Computed values

Task: estimate the r2SCAN+rVV10 result for a C atom (bonded to 3 H and O; one of 3 alike) of intact adsorbed Si(nPr)(OMe)3 on hydroxylated anatase TiO2(001) surface (4.7 terminal OH/nm²) (adsorbate coverage of 0.78 per nm²) (remark: the real surface's full reconstruction is left out).
Answer: d(C–H) 1.09 Å, d(C–O) 1.42 Å and height above the topmost non-hydrogen atom of the adsorbate-free surface 1.7 Å